Within DFT-HSE06, Ga_Hf near the a-HfO$_2$/a-InGa$_3$Zn$_2$O$_8$ interface (1.5 Å into the amorphous HfO2 from interface 2, at a site bonded to 6 O, Fermi level at the VBM of amorphous InGa3Zn2O8, against α-Ga and hcp Hf) (remark: one site in one model; a hybrid's energy for a metal is a doubtful reference; not checked against measurements) is found to have a ΔH$_f$ (q = +1) of 5.56 eV and a ΔH$_f$ (q = -1) of 8.23 eV.